First-principles data

formula, space group, system, functional, remark, result
Sc2AsSb, No. 166, -, PBEsol, -, formation energy -1.2 eV per atom
SrPt2Si, P6222, "(11-20) surface, 10.3 Å film", PBEsol, -, calculated band gap 0.0 eV
Ag2H2OFI, P21, -, HISS, doubtful: this method may have relaxed the cell to another structure than the given one, calculated widest gap near the Fermi level 3.303 eV; calculated gap between filled and empty levels 3.303 eV
Tl5Te2Br, No. 140, -, HSE06, -, calculated widest gap near the Fermi level 0.533 eV; calculated gap between filled and empty levels 0.533 eV
HfTi3As2P2, P3m1, "C substituting for P (next to 6 Ti), 1 in 8", r2SCAN+SOC, -, density of states within about 0.4 eV of the Fermi level 0.394 states/eV per atom
Zn4Te3Se, No. 166, -, r2SCAN+D3(BJ), -, hole mass (harmonic mean over directions) 0.367 m_e; energy of mixing from ZnTe and ZnSe in the R-3m structure 8.272 meV/atom
TaSn3S4Se4, Pm, "Te substituting for Se (site 1 of 3), 1 in 8", PET-OMat-S (machine-learned potential), doubtful: it includes the strain energy of another functional's geometry, substitution energy 0.4 eV
Sc2ZnO4 spinel, -, "copper-for-zinc substitution (Cu_Zn), 1 in 4", r2SCAN, -, net spin moment of the cell 1 μB; largest spin moment on one atom 0.721 μB
Pt2Sn2MoWS12, No. 5, -, rev-vdW-DF2, -, volume 21 Å³ per atom
Pt3In2, No. 194, "tantalum-for-indium substitution (Ta_In) (site 2 of 3), 1 in 16", r2SCAN+SOC, -, density of states within about 0.4 eV of the Fermi level 0.275 states/eV per atom
MgNbOsGa, No. 216, "neutral niobium antisite on the magnesium site (Nb_Mg), 32-atom cell", r2SCAN, "doubtful: the moment doesn't fit the electron count, so bands are partly filled on this k-mesh", calculated gap between filled and empty levels 0.000 eV
(001) Ba2PbF6 surface, No. 71, 6.4 Å film, PBEsol+D3(BJ), -, ionization potential 5.3 eV
ZrAgAl, No. 63, -, r2SCAN+SOC, -, calculated band gap 0.0 eV
Zn26Cd, No. 12, -, LDA, -, density of states within about 0.4 eV of the Fermi level 0.205 states/eV per atom
PbMn2I6, No. 12, "freestanding sheet, 2 layers", LDA, -, largest spin moment on one atom 4.309 μB
AlNb2W5, Pm, -, r2SCAN, -, density of states within about 0.4 eV of the Fermi level 0.626 states/eV per atom; shear modulus (Hill average) 99.83 GPa; Young's modulus (Hill average) 264.2 GPa; Poisson's ratio (Hill average) 0.323; longitudinal speed of sound in a polycrystal 5.144 km/s; transverse speed of sound in a polycrystal 2.629 km/s